DFT results

At the r²SCAN+rVV10 shifted to the HSE06 gap level, C12H12N2O5S (space group P-1) shows a calculated offset of the absorption onset above the band gap of 0.07 eV, an E_onset (direct absorption, α = 10/μm) of 2.67 eV, an absorption coefficient at 589 nm from direct transitions of 0.00 per μm and a theoretical maximum power conversion efficiency of a 0.5 μm thick solar cell from direct absorption of 11.1 %.
According to r²SCAN+rVV10 shifted to the HSE06 gap, KPb2LaSe4 (space group P2/m, #10) has a calculated offset of the absorption onset above the band gap of 0.50 eV, an E_onset (direct absorption, α = 10/μm) of 3.01 eV, an absorption coefficient at 589 nm from direct transitions of 0.25 per μm and a theoretical maximum power conversion efficiency of a 0.5 μm thick solar cell from direct absorption of 14.1 %.
According to r²SCAN+rVV10 shifted to the HSE06 gap, Ba2SeS6 (space group P-1) has a calculated offset of the absorption onset above the band gap of 0.11 eV, an E_onset (direct absorption, α = 10/μm) of 2.83 eV, an absorption coefficient at 589 nm from direct transitions of 0.61 per μm and a theoretical maximum power conversion efficiency of a 0.5 μm thick solar cell from direct absorption of 18.6 %.
According to r²SCAN shifted to the HSE06 gap+SOC, Sr4CaTe5 (space group I4/mmm, #139) has a calculated offset of the absorption onset above the band gap of 0.81 eV, an E_onset (direct absorption, α = 10/μm) of 3.29 eV, an absorption coefficient at 589 nm from direct transitions of 0.00 per μm and a theoretical maximum power conversion efficiency of a 0.5 μm thick solar cell from direct absorption of 4.1 %.
At the r²SCAN+rVV10 shifted to the HSE06 gap level, C11H11N3O3 (space group P2_1, #4) shows a calculated offset of the absorption onset above the band gap of 0.00 eV, an E_onset (direct absorption, α = 10/μm) of 2.74 eV, an absorption coefficient at 589 nm from direct transitions of 0.00 per μm and a theoretical maximum power conversion efficiency of a 0.5 μm thick solar cell from direct absorption of 7.6 %.
At the r²SCAN shifted to the HSE06 gap level, La6CmO12 (space group R-3, #148) shows a calculated offset of the absorption onset above the band gap of 0.11 eV, an E_onset (direct absorption, α = 10/μm) of 2.75 eV, an absorption coefficient at 589 nm from direct transitions of 2.3 per μm and a theoretical maximum power conversion efficiency of a 0.5 μm thick solar cell from direct absorption of 22.7 %.
At the r²SCAN shifted to the HSE06 gap level, CaAgPdF6 (space group C2/c, #15) shows a calculated offset of the absorption onset above the band gap of 0.03 eV, an E_onset (direct absorption, α = 10/μm) of 2.08 eV, an absorption coefficient at 589 nm from direct transitions of 11 per μm and a theoretical maximum power conversion efficiency of a 0.5 μm thick solar cell from direct absorption of 25.7 %.
According to r²SCAN+rVV10 shifted to the HSE06 gap, RbPuH2Br8 (space group P-1, #2) has a calculated offset of the absorption onset above the band gap of 0.25 eV, an E_onset (direct absorption, α = 10/μm) of 1.92 eV, an absorption coefficient at 589 nm from direct transitions of 14 per μm and a theoretical maximum power conversion efficiency of a 0.5 μm thick solar cell from direct absorption of 24.1 %.
At the r²SCAN shifted to the HSE06 gap level, CuInTeO6 (space group P4_2nm, #102) shows a calculated offset of the absorption onset above the band gap of 0.30 eV, an E_onset (direct absorption, α = 10/μm) of 2.39 eV, an absorption coefficient at 589 nm from direct transitions of 0.00 per μm and a theoretical maximum power conversion efficiency of a 0.5 μm thick solar cell from direct absorption of 14.9 %.
At the r²SCAN+rVV10 shifted to the HSE06 gap level, KYTeS (space group R3m) shows a calculated offset of the absorption onset above the band gap of 0.95 eV, an E_onset (direct absorption, α = 10/μm) of 3.00 eV, an absorption coefficient at 589 nm from direct transitions of 0.00 per μm and a theoretical maximum power conversion efficiency of a 0.5 μm thick solar cell from direct absorption of 3.3 %.
According to r²SCAN+U shifted to the HSE06 gap, Ba3ZnW2O9 (space group C2, #5) has a calculated offset of the absorption onset above the band gap of 0.72 eV, an E_onset (direct absorption, α = 10/μm) of 1.71 eV, an absorption coefficient at 589 nm from direct transitions of 0.34 per μm and a theoretical maximum power conversion efficiency of a 0.5 μm thick solar cell from direct absorption of 12.7 %.
According to r²SCAN shifted to the HSE06 gap, EuCuSeF (space group P4/nmm, #129) has a calculated offset of the absorption onset above the band gap of 0.22 eV, an E_onset (direct absorption, α = 10/μm) of 3.00 eV, an absorption coefficient at 589 nm from direct transitions of 0.79 per μm and a theoretical maximum power conversion efficiency of a 0.5 μm thick solar cell from direct absorption of 16.5 %.
According to r²SCAN shifted to the HSE06 gap, β-Ag2CO3 has a calculated offset of the absorption onset above the band gap of 0.59 eV, an E_onset (direct absorption, α = 10/μm) of 4.31 eV, an absorption coefficient at 589 nm from direct transitions of 0.00 per μm and a theoretical maximum power conversion efficiency of a 0.5 μm thick solar cell from direct absorption of 5.0 %.
At the r²SCAN+rVV10 shifted to the HSE06 gap level, Ba3Po2Se (space group P-3m1, #164) shows a calculated offset of the absorption onset above the band gap of 0.44 eV, an E_onset (direct absorption, α = 10/μm) of 2.78 eV, an absorption coefficient at 589 nm from direct transitions of 0.00 per μm and a theoretical maximum power conversion efficiency of a 0.5 μm thick solar cell from direct absorption of 9.8 %.
At the r²SCAN shifted to the HSE06 gap level, AgAuGa2O4 (space group P-6m2) shows a calculated offset of the absorption onset above the band gap of 2.19 eV, an E_onset (direct absorption, α = 10/μm) of 3.38 eV, an absorption coefficient at 589 nm from direct transitions of 0.00 per μm and a theoretical maximum power conversion efficiency of a 0.5 μm thick solar cell from direct absorption of 0.8 %.
At the r²SCAN shifted to the HSE06 gap level, RbPaVO5 (space group C2/c, #15) shows a calculated offset of the absorption onset above the band gap of 0.12 eV, an E_onset (direct absorption, α = 10/μm) of 2.42 eV, an absorption coefficient at 589 nm from direct transitions of 0.00 per μm and a theoretical maximum power conversion efficiency of a 0.5 μm thick solar cell from direct absorption of 14.4 %.